Computed values

1. monoclinic W2O3Cl4 (#12): HSE06 theoretical band gap 0.00 eV
2. tetragonal Zr3Ga (#82): r²SCAN, from the Fermi surface mean plasma frequency 1.49 eV
3. TiPdGe (F-43m): r²SCAN+rVV10 energy of formation -0.67 eV/atom
4. triclinic Pb4MgIn2O8 (#2): r2SCAN density 8.09 g/cm³, energy above competing phases 141 meV/atom, cohesive energy 4.24 eV/atom
5. monoclinic Ag2ZnCl6 (#5): r²SCAN+rVV10 theoretical band gap 0.00 eV
6. hexagonal Li3SrAg2 (#191): r2SCAN net moment 0.00 μB/atom
7. tetragonal SrMg2Sn2 (#129): r²SCAN+rVV10 density 4.49 g/cm³, energy above competing phases 11 meV/atom, cohesive energy 3.01 eV/atom, states at Fermi level 0.22 per eV per atom
8. tetragonal LiMgBN2 (#119): r2SCAN net moment 0.00 μB/atom
9. TlVO3 (R-3): HSE06+D3 theoretical least direct gap 2.83 eV, density 6.49 g/cm³; vs experiment: TlVO3 (Pbcm): density = 6.09 g/cm³ (290 K)
10. TlTaS2 (P63/mmc): r2SCAN least plasma energy over polarisations 2.80 eV, share of sunlight that a flat surface absorbs 56 %, transmittance of daylight through a film 200 nm thick 1 %
11. Sc2OsZn (Fm-3m): r2SCAN energy of formation -0.47 eV/atom
12. hexagonal Rb6ZnS4 (#186): HSE06 theoretical least direct gap 2.75 eV
13. tetragonal YAgSb2 (#129): r2SCAN volume 24.6 Å³/atom
14. ThBi2Te (Cmcm): rev-vdW-DF2 density 9.87 g/cm³, energy above competing phases 22 meV/atom, states at Fermi level 0.17 per eV per atom
15. tetragonal NaW2O6 (#83): r2SCAN width of the clear window above the lowest plasmon 1.42 eV, width of the hyperbolic range of photon energy 0.24 eV, chroma C* 37, lightness L* 41, redness a* 36, yellowness b* 6
16. monoclinic MoO3 (#4): HSE06+D3, of the electrons alone, at long wavelengths refractive index 2.167, birefringence 0.340; vs experiment: MoO3 (Pnma): refractive index = 2.3
17. LaPdP (P63/mmc): r2SCAN net moment 0.00 μB/atom
18. Gd2SnO2Br4 (P-3m1): r²SCAN+rVV10 energy of formation -2.35 eV/atom
19. rhombohedral ordered SrMg1.5Cd0.5 (#166): phonons alone in r²SCAN, at 300 K mean free path of electrons at 300 K in r2SCAN 7.9 nm
20. Li2CeN2 (P-3m1): r²SCAN+rVV10 volume 11.9 Å³/atom
21. rhombohedral Sr2GaN2I (#166): r²SCAN+rVV10 (remark: or more) hole mass in the heaviest direction 50 mₑ
22. rhombohedral YIr2Al (#166): r2SCAN volume 17.3 Å³/atom
23. rhombohedral SrCaN (#160): r2SCAN volume 26.7 Å³/atom
24. hexagonal Sc6ReSb2 (#189): PBE density 5.68 g/cm³, energy above competing phases -26 meV/atom, cohesive energy 4.82 eV/atom, states at Fermi level 0.55 per eV per atom
25. CsNbMoO6 (P41): r2SCAN density 4.83 g/cm³, energy above competing phases 8 meV/atom, cohesive energy 5.84 eV/atom
26. trigonal CaAlSiH (#156): HSE06 energy of formation -0.43 eV/atom
27. orthorhombic NaCa2ScO4 (#42): r2SCAN energy of formation -3.11 eV/atom
28. trigonal K2Na(IO3)3 (#158): r2SCAN electronic permittivity 3.22, lowest optical vibration at Γ 38 cm⁻¹, highest vibration at Γ, with the longitudinal shift 815 cm⁻¹, mean frequency of the polar vibrations 102 cm⁻¹
29. Mg(ClO2)2 (P-1): derived from perturbation theory for the dielectric response (r²SCAN) birefringence within the layers 0.244
30. Sr4Al6O12Te (I-43m): r2SCAN density 3.33 g/cm³, energy above competing phases -14 meV/atom, cohesive energy 6.06 eV/atom
31. orthorhombic PdAu2 (#71): r2SCAN energy of formation -0.10 eV/atom
32. hexagonal SrAlSi (#187): r2SCAN volume 24.9 Å³/atom